First-principles data

r²SCAN run on amorphous InGaZnO4 of low density (5.24 g/cm³), O atom (bonded to 2 In and 2 Zn; 3.98 Å from the defect) at an O vacancy holding one H (charge -1; as H on metal; the missing O was bonded to 1 In, 2 Ga and 1 Zn; nearest metals Zn at 1.6 Å, In at 2.0 Å, Ga at 2.3 Å, In at 3.2 Å and Ga at 3.4 Å) (remark: not checked against measurements; a learned potential made the glass; it may ionize in a larger cell; metals trap two of the electrons, and in HSE06 such forms are almost never as stable as charge +1; without the cell's charged background, about 0.2 eV higher per unit of positive charge; with the core hole its sign may differ) finished: initial-state O 1s core-level binding energy shift relative to the O average in the defect-free film = -0.35 eV, O 1s binding energy shift without final-state effects, relative to the same atom in the absence of the defect = -0.46 eV